{"formula": "reaction SiH(CH3)3* → Si(CH3)3* + H* on Ru(0001) precovered with 1.3 hfac per nm²", "case": "1.59 nm² cell, hfac: hexafluoroacetylacetonate", "xc": "harmonic transition-state theory on RPBE//rev-vdW-DF2", "remark": "any barrier to entering the layer is left out; no saddle was found on the path; may be too fast, as any rise to the separated fragments isn't counted", "log10 of the reactive sticking coefficient at 300 °C, neglecting site blocking by the layer": -4.7}
{"formula": "the reaction Ir(CH2CHCHCH2)(Cp)* → Ir(CH2CHCCH2)(Cp)* + H* on Ir(111) precovered with 7.4 O per nm²", "case": "1.61 nm² cell", "xc": "harmonic transition-state theory on rev-vdW-DF2", "remark": "this method missed its lab check on clean surfaces' barriers; any barrier to entering the layer is left out; may be too fast, as any rise to the separated fragments isn't counted", "log10 of the reactive sticking coefficient at 300 °C, neglecting site blocking by the layer": 0.0}
{"formula": "reaction TiCpCl3* → TiCpCl2* + Cl* on Al-terminated γ-TiAl(110) precovered with 17.5 Al per nm²", "case": "in-plane cell area 1.37 nm²", "xc": "harmonic transition-state theory on RPBE//rev-vdW-DF2", "remark": "may be too fast, as any rise to the separated fragments isn't counted", "log₁₀ of the surface reaction probability per collision from the gas phase at 300 °C": -7.2}
{"formula": "dissociation of adsorbed RuCl4 into RuCl3* and Cl* on Al-terminated RuAl(100) bearing 4.7 C2H5 per nm²", "case": "in-plane cell area 1.07 nm²", "xc": "harmonic transition-state theory on optB88-vdW//rev-vdW-DF2", "remark": "the same calculation in rev-vdW-DF2 missed its lab check on clean surfaces' barriers; the barrier may be too high, as the path starts above the reactants' lowest state; the layer rearranges into a higher form than its reference, and a lower one may exist; may be too fast, as any rise to the separated fragments isn't counted", "log10 of the reactive sticking coefficient at 300 °C, neglecting site blocking by the layer": 0.0}